[r²SCAN] La6BiSbO6 [Cm]: volume = 22.3 Å3/atom